When RuCoNiAl₃ (No. 156) is calculated with r2SCAN, the lattice constant a is 4.088 Å, the lattice constant c is 5.015 Å, the density is 6.854 g/cm³ and the mean distance to the nearest neighbour is 2.473 Å.